Calculated properties

PBE+D3(BJ) gives a sheet of InGa5Se6 in No. 8 (1 layer) an IP of 5.85 eV.
r2SCAN predicts that a sheet of Sn4SeS3 in No. 6 (1 layer) has a hole effective mass (harmonic mean over directions) of 0.230 mₑ.
SevenNet-l3i5+D3(BJ) (machine-learned potential) predicts that HfZrO4 in No. 7 has a volume of 11.4 Å3/atom.
r2SCAN predicts that a neutral nitrogen interstitial (N(i)) in 3C-AlN (32-atom cell) (remark: doubtful) has a largest on-site spin moment of 0.479 Bohr magnetons.
PBE predicts that the (100) surface of Hg3SeTe2 in I-4m2 (4.5 Å film) has an IP of 5.01 eV.
MACE-MPA-0 (machine-learned potential) gives a neutral zirconium-on-hafnium antisite defect (Zr(Hf)) in HfZrMo4 in No. 216 (24-atom cell, from the pure elements) a ΔEf of 0.13 eV.
PBE+D4 gives AlBr3 in No. 12 a computed smallest direct gap of 3.677 eV.
PBEsol predicts that CaYScTe2Se2 in P2/m (remark: doubtful) has an effective mass of electrons of 0.32 mₑ.
PBE gives substitutional gold on the zinc site (Au(Zn)) in NaYZnN2 in No. 107 (1 in 5) a total spin moment per cell of 1 Bohr magnetons and a largest on-site spin moment of 0.314 Bohr magnetons.
PBEsol predicts that a neutral missing aluminum atom (V(Al)) (site 1 of 2) in GaAl2BAs4 in No. 8 (32-atom cell, from the pure elements) (remark: doubtful) has a ΔEf of 2.49 eV.
LDA gives a sheet of PtPBr in No. 156 (5 layers) (remark: doubtful) an IP of 5.10 eV.
r2SCAN predicts that substitutional strontium on the barium site (Sr(Ba)) in BaCaTi2O6 in No. 38 (1 in 4) has an a-axis lattice constant of 7.792 Å, a b lattice parameter of 5.538 Å, a c of 5.558 Å, an average nearest-neighbor distance at the 12-coordinate dopant site of 2.791 Å and a volumetric strain based on volume per atom of -2.138 %.
r2SCAN+D3(BJ) predicts that a (11-20) slab of AgInTe2 in No. 160 (9.2 Å film) (remark: doubtful: it includes the strain energy of another functional's geometry) has a surface energy σ of 0.31 J/m2.
MACE-MPA-0 (machine-learned potential) predicts that a neutral germanium-on-tin antisite defect (Ge(Sn)) (site 3 of 4) in Ge2Sn in No. 156 (36-atom cell, Sn-rich) has a ΔEf of -0.26 eV.
LDA predicts that a sheet of InSe in R3m (2 layers) has an IP of 5.86 eV.
HSEsol gives Sc2TiSiO7 in Cm (remark: doubtful: it includes the strain energy of another functional's geometry) an alloy formation enthalpy from the C2/m parent compounds Sc2Si2O7 and Sc2Ti2O7 of 10.35 meV atom⁻¹.
PBEsol predicts that the (11-20) surface of Fe2SeTe in P-6m2 (7.8 Å film) has a net magnetization of 0.75 μB/atom.
HSE06@PBE predicts that the (0001) surface of beta-Ge3N4 in P63/m (4.6 Å film) has a computed smallest direct gap of 1.504 eV.
PET-OMAD-S (machine-learned potential) predicts that PdTeSe in No. 156 has a volume of 21.3 Å3/atom.
SevenNet-l3i5 (machine-learned potential) gives a neutral O vacancy (next to 1 Ge and 2 Sn) in SnGeO4 in Cmmm (24-atom cell, from the pure elements) a ΔEf of 3.86 eV.
HSE06 gives a (110) slab of ZnTe (10.6 Å film) a conduction band minimum below the vacuum level of 3.09 eV. Measurements on ZnTe (F-43m) find an electron affinity of 3.5 eV (300 K).
HSE06 predicts that a neutral missing iodine atom (V(I)) in CsCl-type CsI in No. 221 (32-atom cell) (remark: doubtful) has a total spin moment per cell of 1 Bohr magnetons.
r2SCAN predicts that substitutional oxygen on the nitrogen site (O(N)) (next to 3 Hf and 3 Ti) in HfTiVN3 in No. 156 (16.7% O) has an electronic DOS in a window of about ±0.4 eV centered on the Fermi energy of 0.500 states/eV per atom.
PBE predicts that AlGa2Nb3N8 in Pm has an alloy formation enthalpy from the Pm parent compounds Ga3Nb3N8 and Al3Nb3N8 of -1.190 meV atom⁻¹.